amorphous InGaZnO4 surface carrying 6.9 × 10¹⁴ OH/cm², band of the torsion of OH bonded to Ga (one mode per cell) at the reacting site before the step O-H* + O-AlMe2* → (O)2AlMe* + CH4 (earlier: AlMe3 monomer binds at O-H and loses Me as CH4), 1.2 nm² cell / rev-vdW-DF2 (remark: such values missed their lab check in r2SCAN+rVV10; one small patch, and a learned potential made the glass) / harmonic frequency: 363 cm⁻¹
hydroxylated (101) face of α-cristobalite SiO2 with 4.9 OH nm⁻² present as single silanols, band of the Hf-O stretch of O bonded to Hf and Zn (mixed with the motion of the slab's own bonds; one mode per cell) at the reacting site after the step Hf-O-H* + ZnEt2 → Hf-O-ZnEt* + C2H6 (earlier: HfCl4 binds at O-H and loses Cl as HCl, then H2O replaces the grafted group's Cl with OH, releasing HCl (three times)), 1.6 nm² cell / r2SCAN+rVV10 (remark: such values missed their lab check in r2SCAN+rVV10; the product may have lower forms; less sure, as it couples to atoms that were held) / harmonic frequency: 672 cm⁻¹
otherwise hydrogen-covered silicon (110) face, band of the Si-H stretch of SiH bonded to three Si (4 modes per cell) beside the reacting site before the step SiCl4(g) → SiCl3* + Cl* (at two bonded surface atoms (bare Si and bare Si)), 1.3 nm² cell / DFT (PBEsol) / intensity-weighted harmonic frequency ΣI_iω_i/ΣI_i: 2082 cm⁻¹
Si3N4 (amorphous, surface NH2: 4.3 nm⁻², surface NH: 4.3 nm⁻²), band of the bend of NH bonded to Hf and Si (one mode per cell) at the reacting site after the step N-H* + Hf(NMe2)4 → N-Hf(NMe2)3* + HNMe2, 1.2 nm² cell / r2SCAN+rVV10 (remark: such values missed their lab check in r2SCAN+rVV10; one small patch, and a learned potential made the glass; the product may have lower forms) / harmonic frequency: 1062 cm⁻¹
alpha-GaN, B(Ga)–N(i) complex, charge +3, Cs symmetry, local vibrational mode: the 10th highest of 13, in a phonon gap / DFT (r2SCAN) (remark: its lab check passed, but had no case like this) / harmonic vibrational frequency: 399 cm⁻¹ / harmonic LVM frequency for ¹⁰B instead of ¹¹B at the defect B site: 403 cm⁻¹ / harmonic vibrational frequency with one ¹⁴N atom 1.45 Å from the defect's B replaced by ¹⁵N: 394 cm⁻¹
dimerized Ge(100)-(2×1) slab with one Ge–OH and one Ge–H bond per dimer (all Ge–OH on the same side of the row), band of the antisymmetric Si-C stretch of CH3 bonded to Si (mixed with the rock of CH3 bonded to Si; one mode per cell) at the reacting site after the step O-H* + SiMe3(NMe2) → O-SiMe3* + HNMe2, 1.3 nm² cell / r2SCAN+rVV10 (remark: the product may have lower forms) / harmonic frequency: 689 cm⁻¹ / harmonic vibrational frequency upon H-to-D isotopic substitution: 555 cm⁻¹
clean Ir(111) surface, band of the symmetric Mo-O stretch of O bonded to Ir and Mo (one mode per cell) at the reacting site before the step MoO2Cl* → MoO2* + Cl* (earlier: MoO2Cl2 dissociates at its bond to Cl), 1.0 nm² cell / DFT (PBEsol) (remark: such values missed their lab check in r2SCAN+rVV10) / harmonic frequency: 797 cm⁻¹
hydroxylated m-HfO2(-111) with 2.3 terminal and 2.3 bridging OH groups per nm², band of the Mo-O stretch of O bonded to Mo (the higher in wavenumber of 2 such; one mode per cell) at the reacting site after the step O-H* + MoOCl4 → O-MoOCl3* + HCl, 1.3 nm² cell / DFT (PBEsol) (remark: such values missed their lab check in r2SCAN+rVV10; other bonds also changed, which the equation doesn't show; the product may have lower forms) / harmonic frequency: 996 cm⁻¹